DFT results

formula; symmetry; system; functional; result
trigonal Li₂ZrF₆; -; -; HSE06; calculated bandgap energy 9.15 eV
Ti₂Rh₄Sn₃; R3̄m; -; r2SCAN; "highest magnetic moment on any atom 0.49 μB; saturation magnetization 0.14 T; magnitude of the spin polarisation P at the Fermi energy 53 %; energy by which FM order is favored over the best competing order 3 meV per magnetic atom"
MgMnNi₂; Fm3̄m; transition: Curie; PBE linear response, Monte Carlo; Curie temperature from linear response 634 K
CsRbH₂; P4/mmm; -; r2SCAN+rVV10; "crystallographic density D_x 3.15 g/cm^3; energy relative to competing phases 17 meV/atom; atomization energy per atom 1.84 eV per atom"